{"formula": "CaScHf2N4", "sg": "Imma", "case": "neutral Hf-on-Sc antisite defect (HfSc), 32-atom supercell, elemental reference states", "xc": "HSE06 hybrid DFT", "remark": "doubtful: it includes the strain energy of another functional's geometry", "formation energy E_f [eV]": 0.7}
{"formula": "SnSi3", "sg": "P3m1", "case": "neutral Sn vacancy defect (VSn) (site 2 of 3), supercell size: 36 atoms, chemical potential limit: Si-rich", "xc": "HSE06 hybrid DFT", "remark": "doubtful: it includes the strain energy of another functional's geometry", "formation energy E_f [eV]": 3.8}
{"formula": "BaY2O4", "sg": "Fd-3m", "case": "neutral Ba vacancy, 28-atom cell, from the pure elements", "xc": "DFT (PBEsol)", "formation energy E_f [eV]": 8.8}
{"formula": "Sc2RhZn", "sg": "Fm-3m", "case": "neutral Rh vacancy defect (VRh), 32-atom supercell, elemental reference states", "xc": "DFT-LDA", "formation energy E_f [eV]": 2.6}
{"formula": "Pd7InBi2Te2", "sg": "I4/mmm", "case": "neutral In-on-Te antisite, 24-atom cell, from the pure elements", "xc": "HSE06 hybrid DFT", "remark": "doubtful: it includes the strain energy of another functional's geometry", "formation energy E_f [eV]": -0.2}
{"formula": "VW2CN2", "sg": "P-6m2", "case": "neutral N-on-C antisite defect (N_C), 24-atom supercell, elemental reference states", "xc": "HSE06 hybrid DFT", "remark": "doubtful: it includes the strain energy of another functional's geometry", "formation energy E_f [eV]": 0.6}
{"formula": "Sc2Bi2Sb2Te9", "case": "neutral Sb-on-Sc antisite defect (SbSc) (site 1 of 2) in a sheet, 30-atom supercell, elemental reference states", "xc": "DFT-LDA", "remark": "doubtful: it includes the strain energy of another functional's geometry", "formation energy E_f [eV]": 2.9}
{"formula": "potassium germyl (KGeH3)", "sg": "Pmn21", "case": "neutral H vacancy defect (VH) (site 2 of 2), 40-atom supercell, elemental reference states", "xc": "DFT-LDA", "remark": "doubtful: it includes the strain energy of another functional's geometry", "formation energy E_f [eV]": 1.2}
{"formula": "Sr2Pd4Ga3Al", "sg": "P-4m2", "case": "neutral Sr vacancy defect (VSr), 40-atom supercell, elemental reference states", "xc": "MS-B86bl", "remark": "doubtful: it includes the strain energy of another functional's geometry", "formation energy E_f [eV]": 3.1}
{"formula": "Hf4IrZn3", "sg": "Pmmm", "case": "neutral Hf vacancy defect (VHf) (next to 6 Hf, 4 Ir and 4 Zn), 32-atom supercell, elemental reference states", "xc": "optB88-vdW", "remark": "doubtful: it includes the strain energy of another functional's geometry", "formation energy E_f [eV]": 1.5}
{"formula": "Mg3Pt2PdGa3", "sg": "P31m", "case": "neutral Ga-on-Pt antisite defect (GaPt), 27-atom supercell, elemental reference states", "xc": "DFT (PBEsol)", "formation energy E_f [eV]": 1.5}
{"formula": "Ca3TaN3", "sg": "Cmcm", "case": "neutral Ta self-interstitial (Ta_i), 28-atom supercell, elemental reference states", "xc": "HSE06 hybrid DFT", "remark": "doubtful: it includes the strain energy of another functional's geometry", "formation energy E_f [eV]": 5.5}
{"formula": "Hf6TiC7", "sg": "R-3m", "case": "neutral H interstitial, 42-atom cell, from the pure elements", "xc": "DFT (PBEsol)", "remark": "doubtful: it relaxed to a cell whose proportions differ from the given one's by over 8%", "formation energy E_f [eV]": 0.4}
{"formula": "Zr2TiSn2Se10", "sg": "P3m1", "case": "neutral Sn-on-Zr antisite (site 1 of 2), 45-atom cell, from the pure elements", "xc": "HSE06+D3(BJ)", "remark": "doubtful: it includes the strain energy of another functional's geometry", "formation energy E_f [eV]": 3.8}
{"formula": "Hf2Pt2S3Se5", "case": "neutral S-on-Pt antisite defect (SPt) in a sheet, 36-atom supercell, elemental reference states", "xc": "SevenNet-l3i5 (machine-learned potential)", "formation energy E_f [eV]": 2.1}
{"formula": "Nb8AsP7", "sg": "P1", "case": "neutral O in an interstitial position (O_i), 32-atom supercell, elemental reference states", "xc": "DFT (PBEsol)", "formation energy E_f [eV]": -1.3}
{"formula": "TiNiSi4", "sg": "C2/m", "case": "neutral Ni-on-Si antisite defect (NiSi) (next to 3 Si and 4 Ti), 36-atom supercell, elemental reference states", "xc": "r2SCAN meta-GGA", "formation energy E_f [eV]": 0.6}
{"formula": "La2Hf3O9", "sg": "I23", "case": "neutral Hf vacancy defect (VHf), 28-atom supercell, elemental reference states", "xc": "r2SCAN+rVV10", "formation energy E_f [eV]": 15.6}
{"formula": "TiIrGe", "sg": "P-6m2", "case": "neutral Ti vacancy defect (VTi), 36-atom supercell, elemental reference states", "xc": "DFT (PBEsol)", "formation energy E_f [eV]": 3.2}
{"formula": "Mg14YSn", "sg": "P-6m2", "case": "neutral Y-on-Mg antisite (next to 10 Mg and 2 Y), 32-atom cell, from the pure elements", "xc": "HSE06 hybrid DFT", "remark": "doubtful: it includes the strain energy of another functional's geometry", "formation energy E_f [eV]": 0.2}
{"formula": "Tl2PdBr4", "sg": "P4/mmm", "case": "neutral Br-on-Tl antisite, 28-atom cell, from the pure elements", "xc": "BLYP", "remark": "doubtful: it includes the strain energy of another functional's geometry", "formation energy E_f [eV]": 3.1}
{"formula": "W2MoN3", "sg": "P1", "case": "neutral Mo vacancy defect (VMo), 36-atom supercell, elemental reference states", "xc": "HSE06 hybrid DFT", "remark": "doubtful: it includes the strain energy of another functional's geometry", "formation energy E_f [eV]": -2.5}
{"formula": "Ir3B2", "sg": "Fdd2", "case": "neutral He interstitial, 30-atom cell, Ir-rich", "xc": "r2SCAN+SOC", "remark": "doubtful: it includes the strain energy of another functional's geometry", "formation energy E_f [eV]": 3.9}
{"formula": "La3ScO6", "sg": "R-3", "case": "neutral Sc vacancy defect (VSc) (site 2 of 2), 40-atom supercell, elemental reference states", "xc": "DFT (PBEsol)", "formation energy E_f [eV]": 13.4}
{"formula": "CdZn5S4Te2", "sg": "P3m1", "case": "neutral Te-on-Zn antisite defect (TeZn) (site 4 of 5), 36-atom supercell, elemental reference states", "xc": "DFT (PBEsol)", "formation energy E_f [eV]": 2.8}
{"formula": "TaWMo6", "sg": "P4/mmm", "case": "neutral Ta-on-Mo antisite defect (TaMo) (site 3 of 3), 32-atom supercell, elemental reference states", "xc": "r2SCAN+SOC", "remark": "doubtful: it includes the strain energy of another functional's geometry", "formation energy E_f [eV]": -0.2}
{"formula": "In3Al3P2As4", "sg": "P3m1", "case": "neutral In-on-Al antisite defect (InAl) (next to 4 P), 48-atom supercell, elemental reference states", "xc": "HSE06 hybrid DFT", "formation energy E_f [eV]": 0.5}
{"formula": "Mn2SCl2", "sg": "C2/m", "case": "neutral S vacancy defect (VS), 30-atom supercell, elemental reference states", "xc": "optB88-vdW", "remark": "doubtful: it includes the strain energy of another functional's geometry", "formation energy E_f [eV]": 4.3}
{"formula": "BiSbTe", "sg": "Pnma", "case": "neutral Bi vacancy defect (VBi), 24-atom supercell, elemental reference states", "xc": "mBEEF", "remark": "doubtful: it includes the strain energy of another functional's geometry", "formation energy E_f [eV]": 1.0}
{"formula": "ZnInF5", "sg": "C2/c", "case": "neutral In-on-Zn antisite defect (InZn), 28-atom supercell, elemental reference states", "xc": "r2SCAN meta-GGA", "formation energy E_f [eV]": 1.3}
{"formula": "BaCu2Si", "sg": "R-3m", "case": "neutral Si vacancy defect (VSi), 32-atom supercell, elemental reference states", "xc": "PET-OMAD-S (machine-learned potential)", "formation energy E_f [eV]": 2.4}
{"formula": "Mo3Ir2Cu3", "sg": "R32", "case": "neutral Ir vacancy defect (VIr), 32-atom supercell, elemental reference states", "xc": "r2SCAN+SOC", "remark": "doubtful: it includes the strain energy of another functional's geometry", "formation energy E_f [eV]": 3.1}